Simulation summary

At the r2SCAN level, TaNb2Ir (Ama2) shows a plasma frequency ωp of 3.97 eV, a root mean square (RMS) electron velocity on the Fermi surface of 4.89 ×10⁵ m/s, a ρ0λ product of 16.0 ×10⁻¹⁶ Ω m², a smallest principal plasma frequency of 3.95 eV, an ωp,max of 4.00 eV and a best-axis ρλ of 15.9 ×10⁻¹⁶ Ω m².
At the r2SCAN level, La2Ir2In3 (C2/m) shows a CIE L* of 75, a CIELAB a* (+ red, − green) of -2, a b* value of -1 and a C* of 2.
At the r2SCAN with spin–orbit coupling level, Hf2Co2Sn (P4/mbm) shows a MCA constant of -0.89 MJ/m³ and a magnetic anisotropy energy (MAE) of -0.23 meV per magnetic atom.
According to r2SCAN+rVV10, ordered Rb0.5K0.5PbBi (Imm2) has a Rb 4p PDOS per atom integrated over occupied states of 6.0, a normalized first moment of the occupied Rb 4p projected density of states about EF of -12.42 eV, a K 3p PDOS per atom integrated over occupied states of 6.0, a normalized first moment of the occupied K 3p projected density of states about EF of -15.35 eV, a Pb 6s PDOS per atom integrated over occupied states of 1.8 and a normalized first moment of the occupied Pb 6s projected density of states about EF of -8.17 eV.
According to r2SCAN, MgCo4In6 (I-42m) has an absolute value of the nuclear quadrupole coupling constant of cobalt of 14.5 MHz and a highest Co NQR frequency of 2.81 MHz.
At the r2SCAN shifted to the HSE06 gap with spin–orbit coupling level, K2BiInBr6 (R3) shows a zero-frequency electronic refractive index of 2.22, an ion-clamped dielectric constant of 4.94, a refractive index at 589 nm of 2.46, a long-wavelength birefringence of 0.009, a birefringence at a wavelength of 589 nm of 0.105 and an optical absorption edge at 1 μm⁻¹ (direct transitions only) of 1.27 eV.
According to r2SCAN, ordered Rb0.25Na0.75PaO3 (Im-3) has a volume of 15.1 Å3/atom.
According to r2SCAN+rVV10, RbPuAu2Sb2 (P-3m1) has a Pu spin moment magnitude (with SOC) of 4.81 μB.